{"compound": "CdCl2O2Ra2", "space_group": "C2/m, #12", "method": "r2SCAN+rVV10", "electron effective mass [mₑ]": 0.39}